Simulation summary

| compound | symmetry | case | method | remark | result |
|---|---|---|---|---|---|
| Ir | Fm-3m | Ge on Ir's site at the 1/2⟨110⟩ 60° dislocation, Burgers vector 1/2⟨110⟩, line along ⟨110⟩, glide plane (111), one defect per 8.1 Å of line | RPBE on PBEsol geometries | the same calculation in r2SCAN missed its lab check in other metals | defect–dislocation binding energy, positive for attraction 0.71 eV |
| interstitial C near the interfaces of SiO2 on 4H-SiC(0001) and (000-1) | - | Si face ((0001)) of 4H-SiC under SiO2, 0.5 Å into the 4H-SiC from interface 1, q = +2: bonded to 2 C + 1 Si, q = -2: bonded to 1 C + 3 Si | r2SCAN | one site in one model; a lower state of another sort isn't counted; the same calculation in HSE06 missed its lab check | E(0/-1) − EV in terms of the 4H-SiC valence band edge 2.02 eV |
| a free-standing (100) film of 3 cation layers cut from antipolar orthorhombic (Pbca) ZrO2 | - | indexed on a 10.1 × 5.3 × 5.1 Å cell, bare | r2SCAN+rVV10 | not checked against measurements; it may have no barrier to the lower form; only metastable | mean metal–ligand bond distance ⟨d⟩ in metal layer 1 numbered from the termination with the higher vacuum level 2.021 Å; mean metal–ligand bond distance ⟨d⟩ in metal layer 2 numbered from the termination with the higher vacuum level 2.138 Å; mean metal–ligand bond distance ⟨d⟩ in metal layer 3 numbered from the termination with the higher vacuum level 2.082 Å |
| chlorine interstitial in a-In2O3 | - | three-coordinate chloride site when q = -1, r(In–Cl) = 2.52, 2.68 and 2.81 Å, EC − EF = 0, ½Cl2 reference state | HISS | a learned potential made the glass; not checked against measurements; one site in one model; includes a lasting rearrangement of the glass | charged-state formation energy (q = -1) -0.42 eV |
| aqueous conversion of [Ga(C3H2O4)(H2O)4]⁺ (octahedral, singlet, ligand bound by 2 carboxyl O) to [Ga(C3H3O4)(OH)(H2O)4]⁺ (octahedral, singlet, ligand bound by 1 carboxyl O, protonated at carboxyl O) | - | balanced by liquid water; ligand, in any protonation state: malonate | PBE0-D3(BJ)/SMD//B3LYP-D4 with no outer waters | not checked against measurements | standard ΔG at 25 °C 15.2 kJ mol⁻¹ |
| the gas-phase ligand exchange TaCl5 + SiH(CH3)3 → TaHCl4 + SiCl(CH3)3 | - | - | transition-state theory with Eckart tunneling on PBE0-D3(BJ)//ωB97X-D3(BJ) | not checked against measurements | log10 k at 100 °C (high-pressure limit, k in cm³ molecule⁻¹ s⁻¹) -21.1; log10 k at 200 °C (high-pressure limit, k in cm³ molecule⁻¹ s⁻¹) -19.8; log10 k at 300 °C (high-pressure limit, k in cm³ molecule⁻¹ s⁻¹) -18.9; log10 k at 400 °C (high-pressure limit, k in cm³ molecule⁻¹ s⁻¹) -18.2 |
| zinc-blende gallium(III) phosphide | - | phosphorus vacancy, charge +2, spin 1/2, about C3v symmetry, nucleus: Ga with 3 P at 2.31 Å, with the most spin, mean of 3 alike | r2SCAN on HSE06 geometries | this charge is never the stable one; the isotropic part lacks core polarization; in a test radical the isotropic part was over 25% off the all-electron value | isotropic hf interaction constant a of ⁶⁹Ga 71.7 MHz; anisotropic part (A∥ − a_iso)/2 of the ⁶⁹Ga hyperfine interaction 30.8 MHz |
| dissociation of adsorbed CH2NH2 into adsorbed CH2NH and H on Mo(321) | - | - | harmonic transition-state theory on r2SCAN+rVV10//rev-vdW-DF2 | the same calculation in rev-vdW-DF2 missed its lab check on barriers | log10 of the rate constant of the forward reaction in s⁻¹ at 200 °C 3.8; log10 of the rate constant of the forward reaction in s⁻¹ at 300 °C 5.3; log10 of the rate constant of the forward reaction in s⁻¹ at 400 °C 6.4; log10 of the reverse rate constant in s⁻¹ at 300 °C, per site at unit coverages -3.3 |
| (431) twin boundary in β-tin | - | - | r2SCAN | not checked against measurements; r2SCAN puts another bulk phase lower; a lower structure may exist | work of decohesion to relaxed, pristine free surfaces 0.85 J m-2 |
| amorphous SiO2 with 4.1 OH per nm² | - | band of the bend of OH bonded to Si (one mode per cell) at the reacting site after the step O-H* + O-Hf(NEtMe)3* → (O)2Hf(NEtMe)2* + HNEtMe (earlier: Hf(NEtMe)4 binds at O-H and loses NEtMe as HNEtMe), 1.5 nm² cell | rev-vdW-DF2 | such values missed their lab check in r2SCAN+rVV10; one small patch, and a learned potential made the glass; the product may have lower forms | harmonic normal-mode frequency 922 cm^-1 |
| the aqueous reaction HCl + Al(OH)2(OAlF2(H2O))(H2O) → AlF2Cl(H2O) + Al(OH)3(H2O) | - | undissociated molecules at 1 mol/L in pure water, no explicit solvent | LC-ωPBE-D3(BJ)/SMD//B3LYP-D4 | checked against only a few measurements | Gibbs free energy change for the reaction at 25 °C 8.1 kJ mol⁻¹ |
| amorphous indium gallium zinc oxide with an atomic ratio of In:Ga:Zn = 1:1:2 | - | Zn atom (neighbours O at 2.03, 2.03, 2.07, 2.19 and 2.23 Å; H at 1.78 Å; nearest metal In at 3.13 Å; 1.78 Å from the defect) at interstitial H (charge 0; as H on metal; nearest metals Zn at 1.8 Å, Ga at 2.7 Å, Zn at 2.9 Å, In at 2.9 Å and In at 3.2 Å) | r2SCAN | a learned potential made the glass; the structure isn't a minimum in HSE06; the isotropic part lacks core polarization; this form is never the stable one in HSE06 | a_iso(⁶⁷Zn) -1.5 MHz; smallest-magnitude principal value of the ⁶⁷Zn hyperfine tensor -11.2 MHz; intermediate-magnitude principal component of the zinc-67 hyperfine interaction -12.8 MHz; principal ⁶⁷Zn HFCC (largest in magnitude) 19.5 MHz |